Simulation summary

## tetragonal SrGaAlSe4 (P4/nbm)
DFT-LDA results
calculated lowest direct band-gap energy E_dir: 1.919 eV

## 2H-BaNiO3, uniaxially strained by -3% along [0001]
HSE06 hybrid DFT results
calculated lowest direct band-gap energy E_dir: 3.297 eV
E(ε) − E(0): 10.72 meV per atom
σ_uniaxial (tensile > 0): -8.815 GPa